Simulation summary

(101)-oriented tetragonal PbCaBa surface (space group P4/nmm), t$_{film}$ = 4.4 Å | HSE06 | calculated band-gap energy: 0.4 eV
(11$\bar{2}$0)-oriented trigonal AlTa$_{2}$Zr$_{3}$C$_{2}$ surface (space group P3m1), t$_{film}$ = 4.7 Å | HISS | calculated band-gap energy: 0.0 eV
(100)-oriented orthorhombic V$_{5}$Ti surface (space group Cmmm), t$_{film}$ = 8.6 Å | r2SCAN | calculated band-gap energy: 0.0 eV
tetragonal AuAgK$_{4}$Br$_{10}$ (space group P4mm) | HSE06 | calculated band-gap energy: 0.6 eV
(010)-oriented monoclinic Ga$_{2}$Ge$_{2}$O$_{7}$ surface (space group C2/m), t$_{film}$ = 12.8 Å | HSE06 | calculated band-gap energy: 4.5 eV
(111)-oriented cubic In$_{2}$Ti$_{6}$O surface (space group Fm$\bar{3}$m), t$_{film}$ = 4.8 Å | r2SCAN | calculated band-gap energy: 0.0 eV
(10$\bar{1}$1)-oriented hexagonal Ga$_{3}$Ba surface (space group P6$_{3}$/mmc), t$_{film}$ = 7.3 Å | HSE06 | calculated band-gap energy: 0.0 eV
orthorhombic AuCuMn$_{2}$Zr$_{12}$ (space group Cmmm) | r2SCAN | calculated band-gap energy: 0.0 eV
monoclinic Pb$_{2}$HgBr$_{4}$ (space group C2/m) | HSE06 | calculated band-gap energy: 2.1 eV
(100)-oriented orthorhombic PbCsI$_{3}$ surface (space group Cmcm), t$_{film}$ = 9.4 Å | HSE06 | calculated band-gap energy: 3.0 eV
cubic GaZnSc$_{2}$ (space group Fm$\bar{3}$m) | HISS | calculated band-gap energy: 0.0 eV
orthorhombic ZnCu$_{2}$SiSe$_{2}$Te$_{2}$ (space group Fmm2) | HSE06 | calculated band-gap energy: 1.0 eV
RbCdInCl6 (space group P312), (11-20) surface, 13.3 Å film | HISS | calculated band-gap energy: 5.3 eV
tetragonal In$_{2}$Mg$_{6}$Sr (space group P4/mmm) | HSE06 | calculated band-gap energy: 0.0 eV
monoclinic PdVTe$_{4}$ (space group Cm), freestanding sheet, number of layers: 1 | HSE06+D3(BJ) | calculated band-gap energy: 0.0 eV
tetragonal Ni$_{8}$Mo (space group I4/mmm) | PBEsol+SOC | calculated band-gap energy: 0.0 eV